Q: What does PBEsol+DMFT give for Y₄PdAu₂Zn (space group #166) (uniaxial strain ε = -2% along [11-20])?
A: The largest persistent d-electron local moment in the paramagnet is 0.000 μ_B, the largest equal-time local magnetic moment of any d shell is 0.730 μ_B and the quasiparticle mass renormalization is 1.001.

Task: estimate the PBEsol+DMFT result for Co₂PdSe₄ (space group #2) (ordered P-1 structure).
Answer: largest persistent d-electron local moment in the paramagnet 0.325 μ_B, largest equal-time local magnetic moment of any d shell 1.473 μ_B and quasiparticle mass renormalization 1.330